Calculated properties

| Formula | System | Functional | Remark | Saddle-point energy (isolated molecule + pristine glass taken as zero) [eV] | ETS − E(lowest state of the molecule beside the bond) [eV] |
|---|---|---|---|---|---|
| GeS₂ in non-crystalline form | reaction Ge-S + H2 → Ge-H + H-S of one molecule with one Ge-S bond, at one 2.14 Å bond picked for a low product, with the attacked Ge bonded to 3 S, and the leaving S to 2 Ge at an angle of 104° to the bond | rev-vdW-DF2 on r²SCAN+rVV10 geometries | barely checked against measurements; a learned potential made the glass; probably about 0.2 eV too low, to judge by coupled cluster on molecules; the attacked bond doesn't fully break | 1.19 | 1.30 |
| x = 1.75 composition of a-SiOₓ modeled by Si₄₀O₇₀ | reaction Si-Si + HCl → Si-Cl + H-Si of one molecule with one Si-Si bond, at one 2.29 Å bond picked as typical, with the attacked Si bonded to 3 O and 1 Si, and the leaving Si to 3 O and 1 Si at angles of 108°, 109° and 111° to the bond | r²SCAN+rVV10 | barely checked against measurements; the glass is a bond-switching model; other bonds change too; probably about 0.2 eV too low, to judge by coupled cluster on molecules | 1.64 | 2.07 |
| ZnSnO₃ in non-crystalline form | reaction Sn-O + H2 → Sn-H + H-O of one molecule with one Sn-O bond, at one 2.09 Å bond picked as typical, with the attacked Sn bonded to 6 O, and the leaving O to 2 Sn and 1 Zn at angles of 98° and 108° to the bond | r²SCAN on r²SCAN+rVV10 geometries | barely checked against measurements; a learned potential made the glass; other bonds change too; probably about 0.2 eV too low, to judge by coupled cluster on molecules; the search is unsure in glasses with a metal; reducing the cations instead may be far more favourable | 2.27 | 1.35 |
| a-SiO₂ with a low mass density | reaction Si-O + H2 → Si-H + H-O of one molecule with one Si-O bond, at one 1.61 Å bond picked as typical, with the attacked Si bonded to 4 O, and the leaving O to 2 Si at an angle of 125° to the bond | r²SCAN+rVV10 | barely checked against measurements; the glass is a bond-switching model; probably about 0.2 eV too low, to judge by coupled cluster on molecules; leaves out any barrier to the bond's final parting | 2.59 | 2.65 |